Simulation summary

Task: estimate the r2SCAN meta-GGA result for Nb2Co12P7 (space group P-6).
Answer: per-atom electron population of the occupied Nb(4d) states 4.4, barycentre of the filled part of the Nb 4d band referenced to the Fermi energy -3.09 eV, per-atom electron population of the occupied Co(3d) states 7.9, barycentre of the filled part of the Co 3d band referenced to the Fermi energy -2.40 eV, per-atom electron population of the occupied P(3p) states 3.7 and barycentre of the filled part of the P 3p band referenced to the Fermi energy -5.84 eV